Computed values

r²SCAN run on Mg3Al2O6 (C2/m) finished: density = 3.65 g/cm³, energy above competing phases = 104 meV/atom, cohesive energy = 5.72 eV/atom
r²SCAN run on ordered Sr0.2Ca0.8O (#166) finished: density = 3.77 g/cm³, energy above competing phases = 18 meV/atom, cohesive energy = 5.59 eV/atom
r2SCAN+rVV10 run on Ce4 H7 N7 (#6), spin polarization neglected finished: density = 5.63 g/cm³, cohesive energy = 4.71 eV/atom
r²SCAN run on Ni3 Si1 Sn1 (#187) finished: density = 8.06 g/cm³, cohesive energy = 4.74 eV/atom, states at Fermi level = 0.468 per eV per atom